First-principles data

| compound | space group | case | theory | remark | result | measured |
|---|---|---|---|---|---|---|
| AuIn4 | Ccce | (110) surface, 11.3 Å film | PET-OMat-S (machine-learned potential) | - | E_surf 0.4 J m-2 | - |
| In2BAs3(11-20) surface | P3m1 | 8.1 Å film | PBE+D3(BJ) | - | ionisation energy 4.7 eV | - |
| wurtzite GaP(10-10) surface | P6_3mc | 6.6 Å film | PBE0@PBE | - | conduction band minimum below the vacuum level 3.2 eV | GaP (F-43m): electron affinity = 4 eV (300 K) |
| TaMnGe4(100) surface | C2/m | 8.2 Å film | GGA-PBEsol | - | net magnetization 0.3 μ_B/atom | - |
| Cd3In | R-3m | - | GGA-PBE | - | atomic volume 24 Å3/atom | - |
| HfNbCN(11-20) surface | R3m | 6.4 Å film | GGA-PBE | - | workfunction 3.6 eV | - |
| MgTaNbO6(100) surface | P-42_1m | 9.5 Å film | vdW-DF-cx | - | calculated Eg 2.8 eV | - |
| ordered AlAs0.5Sb0.5(11-20) surface | R3m | 8.5 Å film | GGA-PBE | - | E_surf 0.5 J m-2 | - |
| HfTi2N3 | P-3m1 | (10-10) surface, 10.6 Å film | AM05 | - | density of electronic states g(E) within roughly 0.2 eV on either side of the Fermi level 0.442 states/eV per atom | - |
| wurtzite CdSe(10-10) surface | - | 3.7 Å film | GGA-PBEsol | - | ionisation energy 5.6 eV | CdSe (wurtzite, P63mc): ionisation energy = 6.62 eV (photothreshold) |
| Hf2SnGeO8 | Immm | - | GGA-PBE | - | atomic volume 12 Å3/atom | - |
| BiSb3Te6 | P1 | V_Te[0] (site 5 of 6), 30-atom cell, from the pure elements | r2SCAN+D3(BJ)-ATM | doubtful: it includes the strain energy of another functional's geometry | formation enthalpy 1.5 eV | - |
| rutile (TiO2) | - | (110) surface, 16.2 Å film | SevenNet-l3i5 (machine-learned potential) | - | E_surf 0.5 J m-2 | TiO2 (rutile, P42/mnm): mean surface energy = 2.2 J/m² (anhydrous surface) |
| ordered Cd0.75Hg0.25Se | P-43m | - | WC | - | polycrystalline shear modulus in the Voigt-Reuss-Hill approximation 12.62 GPa; Young's modulus (Voigt–Reuss–Hill average) 35.09 GPa; formation energy referenced to the F-43m phases of HgSe and CdSe 3.637 meV per atom; ν_VRH 0.391; isotropic aggregate VP 3.370 km/s; shear sound speed (polycrystalline) 1.427 km/s | - |
| B2 ScCu | Pm-3m | - | DFT-LDA | - | density of electronic states g(E) within roughly 0.4 eV on either side of the Fermi level 0.798 states/eV per atom | - |
| InGa3As3Sb | Cm | - | DFT-LDA | - | atomic volume 25 Å3/atom | - |
| ScGa3O6 | R3 | - | GGA-PBE | - | atomic volume 11 Å3/atom | - |
| Mg6P3Br2Cl | R32 | - | GGA-PBEsol | - | atomic volume 24 Å3/atom | - |
| HfO2 | - | (100)-cut slab, about 12 Å thick, with Se for the outermost O | WC | - | ionisation energy 5.3 eV | - |
| ordered TaAs0.5P0.5(010) surface | Imm2 | 3.4 Å film | GGA-PBE | - | ionisation energy 4.8 eV | - |
| In3Ga2P4As(11-20) surface | R3m | 6.2 Å film | GGA-PBE | - | mean nearest-neighbour distance 2.460 Å; slab thickness d between the centres of the outermost atoms 4.926 Å; shortest interatomic distance 2.345 Å | - |
| fergusonite LuTaO4 | C2/c | - | GGA-PBE | - | calculated lowest direct band-gap energy E_dir 4.332 eV | - |
| MnFeAl2(110) surface | P4/mmm | 8.1 Å film | DFT-LDA | - | density of electronic states g(E) within roughly 0.2 eV on either side of the Fermi level 1.000 states/eV per atom; spin polarisation in the vicinity of the Fermi level -51.77 %; highest spin moment of any atom 2.622 Bohr magnetons | - |
| Na2Zn3Te4 | P-43m | - | WC | - | electron effective mass m* 0.09 m_e | - |
| TiN | P63/mmc | O substituting for N, 1 in 18 | GGA-PBEsol | - | density of electronic states g(E) within roughly 0.4 eV on either side of the Fermi level 0.379 states/eV per atom | - |
| AlInO3 | C2/m | - | HSE06@PBE | - | calculated Eg 4.0 eV | - |
| hcp Ru(10-10) surface | - | 4.7 Å film | GGA-PBEsol | - | density of electronic states g(E) within roughly 0.2 eV on either side of the Fermi level 1.349 states/eV per atom | - |
| Hg2ZnTe3 | Imm2 | (010) surface, 13.8 Å film | HSE | - | conduction band minimum below the vacuum level 4.1 eV | - |
| epsilon-InSe | - | isolated sheet, 3 layers | PBE+D3(BJ) | - | mean nearest-neighbour distance 2.656 Å; vertical distance between the top and bottom atoms 21.98 Å; mean spacing of neighbouring layers 8.305 Å | - |
| HfSnS4 | P-3m1 | - | r2SCAN+rVV10 | - | calculated widest band gap in the vicinity of the Fermi level 1.365 eV; calculated E_LUMO − E_HOMO 1.365 eV | - |
| CoAl(10-10) surface | P6_3/mmc | 9.3 Å film | GGA-PBE | doubtful: it includes the strain energy of another functional's geometry | E_surf 1.1 J m-2 | - |
| CuAl2SiN4 | P-6m2 | - | GGA-PBEsol | - | density of electronic states g(E) within roughly 0.2 eV on either side of the Fermi level 0.184 states/eV per atom; polycrystalline shear modulus in the Voigt-Reuss-Hill approximation 90.06 GPa; Young's modulus (Voigt–Reuss–Hill average) 236.5 GPa; C11 363.9 GPa; C12 227.4 GPa; C13 108.4 GPa | - |